Calculations on a (100)-oriented Cu4Ag2Ni surface (No. 107) (6.9 Å thin film) with LDA (remark: doubtful: it includes the strain energy of another functional's geometry) yield a surface energy of 1.87 J/m2.

Calculations on the (010) surface of Rb2AgNbS4 (Fddd) (6.8 Å film) with rev-vdW-DF2 (remark: doubtful: it includes the strain energy of another functional's geometry) yield a surface energy of 0.26 J/m2.

Calculations on a (110)-oriented PtIrSc2 surface (No. 123) (6.8 Å thin film) with MACE-MPA-0 (machine-learned potential) yield a surface energy of 1.34 J/m2.

Calculations on a (100)-oriented KIO2F2 surface (No. 29) (4.1 Å thin film) with r2SCAN+D4 yield a surface energy of 0.25 J/m2.